Computed values

compound, symmetry, method, real dielectric function ε_1(633 nm), "optical dielectric constant (imaginary part, 633 nm)"
orthorhombic PaFeSi (protactinium iron silicide), "Cmcm, No. 63", r2SCAN, 4.3, 26
orthorhombic Mg₅Al₂ intermetallic, "Ibam, No. 72", r2SCAN, -33, 33
tetragonal LiMg₂Pt₅ intermetallic, "I4/mmm, No. 139", r2SCAN, -4.7, 17
tetragonal NiCu₂Zn intermetallic, "P4/mmm, No. 123", r2SCAN, -5.7, 28
orthorhombic BaRhPt intermetallic, "Imma, No. 74", r2SCAN, -5.2, 21
tetragonal SrMg₂Ga intermetallic, "P4/nmm, No. 129", r2SCAN, -12, 20
monoclinic La₄RuAg₂ intermetallic, "C2/m, No. 12", r2SCAN, -2.9, 17
monoclinic LaAu₁₁Sn intermetallic, "C2/m, No. 12", r2SCAN, -13, 16
HfMnAs2, P-3m1, r2SCAN, -1.2, 16
orthorhombic AuScSnTe₃ (gold scandium tin telluride), "Cmcm, No. 63", r²SCAN+rVV10, 20, 23
BaZnBi3, Pmn21, r²SCAN+rVV10, -2.8, 17
monoclinic Rb₄AuBr₇ (rubidium gold bromide), "C2/m, No. 12", r²SCAN+rVV10, 1.5, 0.52
tetragonal Sr₂Pt₃InSn₄ intermetallic, "P-4m2, No. 115", r2SCAN, -0.59, 16
RhGa3, Cmcm, r2SCAN, 6.6, 21
In2GeTe4, I-42m, r²SCAN+rVV10, 13, 6.0
cubic ScTiPdPt intermetallic, "F-43m, No. 216", r2SCAN, -6.2, 7.3
Pd2Cu3, P4/mmm, r2SCAN, -9.9, 18
Ca2In8Ga, P4/mmm, r2SCAN, -23, 19
cubic LiScPtAl intermetallic, "F-43m, No. 216", r2SCAN, 16, 1.8
rhombohedral Y₄Rh₉Ga₅ intermetallic, "R-3m, No. 166", r2SCAN, -7.4, 23
orthorhombic CuSbS, "Pnma, No. 62", r2SCAN, 15, 11
cubic AuCr₂S₄ (gold chromium sulfide), "Fd-3m, No. 227", r2SCAN, 10, 7.1
tetragonal YPd₂Sb₂ (yttrium palladium antimonide), "P4/nmm, No. 129", r2SCAN, -0.70, 21
hexagonal PtAg₁₅ intermetallic, "P-6m2, No. 187", r2SCAN, -14, 6.2
tetragonal Al₂PdIr₂CrTi₂, "P-4m2, No. 115", r2SCAN, 10, 21
monoclinic Re₂NaO₂F₆, "C2/m, No. 12", r2SCAN, -2.2, 0.28
tetragonal CaY₂Ag₂ intermetallic, "P4/mbm, No. 127", r2SCAN, -8.7, 9.4
monoclinic PtAu₂Ga₂Sn₂ intermetallic, "C2/m, No. 12", r2SCAN, -11, 22
tetragonal Sc₅Zr₄Ag intermetallic, "P4/mmm, No. 123", r2SCAN, -3.6, 17
tetragonal WNiIr₂ intermetallic, "I4/mmm, No. 139", r2SCAN, 9.2, 28
cubic Ta₂NbRh intermetallic, "Fm-3m, No. 225", r2SCAN, 17, 55
tetragonal NiZnGa₄ intermetallic, "P4/mcc, No. 124", r2SCAN, -22, 33